Calculated properties

Randomly distributed substitutional Al on Sc sites in Al2Sc [Fd-3m] (Sc-site fraction 18%, overall site fraction 5.9/100) was studied in DFT-PBEsol, where its typical nearest-neighbour Sc–Sc separation equals 3.26 Å, its typical nearest-neighbor distance from Sc to Al equals 3.05 Å and its typical nearest-neighbour Al–Al separation equals 2.64 Å.